r2SCAN+rVV10 gives a parallel bilayer of H-MoTe2 with its upper layer shifted 1/6 of the cell's long diagonal from AbA AbA stacking (under a vertical pressure of 4 GPa, sites lettered from the bottom, anions in capitals, AbA BcB is at 1/3) (remark: not checked against measurements) a relative enthalpy ΔH with respect to AbA BcB stacking of 157.29 meV per unit cell, an interlayer separation measured between the facing planes of atoms of 3.510 Å and a ΔV (top vacuum − bottom vacuum) of -21.9 mV.
PBEsol + Boltzmann transport predicts that the (110) face of bcc molybdenum carrying 8.0 H atoms/nm² annealed from a random as-deposited configuration (mean of 2 samples, 112 Å² surface cell) (remark: the same calculation in r2SCAN missed its lab check) has a surface diffuseness 1 − p (0 = fully specular) of 0.343, an excess resistivity × film thickness per surface, thick-film limit, mean over current directions of 3.51 μΩ cm nm, a dρ/d(1/t) per surface in the thick-film limit, J ∥ [001] of 3.30 μΩ cm nm and a dρ/d(1/t) per surface in the thick-film limit, J ∥ [11̄0] of 3.74 μΩ cm nm.
r2SCAN+rVV10 predicts that the band of the Si-O stretch of OH bonded to Si (mixed with the bend of OH bonded to Si; the higher in wavenumber of 2 such; one mode per cell) at the reacting site after the step O-H* + SiMe3Cl → O-SiMe3* + HCl on amorphous SiO₂ surface model (OH coverage = 4.1 nm⁻²) (1.5 nm² cell) (remark: one small patch, and a learned potential made the glass; the product may have lower forms) has an average length of the stretching bonds of 1.595 Å, a bond-parallel Cartesian force constant k∥ between the two bonded atoms of 31.9 eV/Å² and a proportion of the band due to the named motion of 53 %.
r2SCAN-D4//ωB97X-D3(BJ) predicts that the gas-phase dissociative electron attachment e⁻ + GeCl2(NHMe2) → GeCl2⁻ + HNMe2 (remark: not checked against measurements) has an Eth (thermochemical, 0 K) of -0.33 eV.
r2SCAN meta-GGA gives aluminum on a lattice site in Ir (No. 225) a point-defect relaxation volume from a 216-site supercell calculation of -0.7 Å³, a separation between the defect atom and its nearest Ir neighbour of 2.71 Å and a Bader charge of the Al defect atom of 2.32 e.
collision-limit rate theory on PW6B95-D3(BJ)//ωB97X-D3(BJ) predicts that the exchange reaction Al(CH₃)₂Cl(g) + AlI₃(g) → Al(CH₃)₂I(g) + AlClI₂(g) (remark: not checked against measurements; no saddle was found, and the real rate may be far lower) has a decadic logarithm of an upper limit on the reaction rate constant in cm³ per molecule per second at 100 °C in the high-pressure limit of -10.0, a decadic logarithm of an upper limit on the reaction rate constant in cm³ per molecule per second at 200 °C in the high-pressure limit of -9.8, a decadic logarithm of an upper limit on the reaction rate constant in cm³ per molecule per second at 300 °C in the high-pressure limit of -9.7 and a decadic logarithm of an upper limit on the reaction rate constant in cm³ per molecule per second at 400 °C in the high-pressure limit of -9.7.
harmonic transition-state theory on optB88-vdW//rev-vdW-DF2 predicts that the reaction Mo(NH2)I* → Mo(HI)(NH)* on Mo/N-terminated β-Mo2N(001) (remark: the same calculation in rev-vdW-DF2 missed its lab check on barriers; a lower path, on which other bonds change too, may exist; the barrier may be too low, as DFT didn't follow the whole path) has a log₁₀ of the backward rate constant kb (s⁻¹) at 300 °C of 5.2.
harmonic transition-state theory on rev-vdW-DF2 predicts that the reaction Ru(dmbd)(CO)3* → Ru(CO)3* + dmbd* on Ru(0001) precovered with 7.5 H per nm² (1.59 nm² cell, dmbd: 2,3-dimethylbutadiene) (remark: this method missed its lab check on clean surfaces' barriers; DFT didn't follow the whole path; may be too fast, as any rise to the separated fragments isn't counted) has a log10 of the reactive sticking probability at 300 °C, assuming no blocking by the layer of 0.0.